{"formula": "otherwise clean Si(001)-2×1 under +3.0% in-plane strain", "case": "reaction SiH2Cl* → SiH2* + Cl* (decomposition of an adsorbed fragment; the group's Cl moves to a surface Si atom that is three or more bonds from its site, and its Si atom bonds to a surface Si atom that is two bonds from its site) at the two atoms of one dimer (Si-SiH2Cl and Si-Cl), cell cross-section 2.51 nm² parallel to the surface", "xc": "r²SCAN+rVV10", "remark": "not checked against measurements; a bare dimer is flat rather than buckled in some state; on this stretched face a flat dimer may be lower", "reaction energy (to the product, at the best site found) [eV]": -0.85}
{"formula": "amorphous HfO2 surface with an OH density of 6.7 nm⁻²", "case": "reaction BuPO3H2 → PC4H10O3* + H* (BuPO3H2 = butylphosphonic acid), cell footprint 1.19 nm²", "xc": "ωB97M-V//r²SCAN+rVV10", "remark": "not checked against measurements; one patch of a glass that a learned potential made", "reaction energy (from the separated reactants to the adsorbed products) [eV]": -2.45}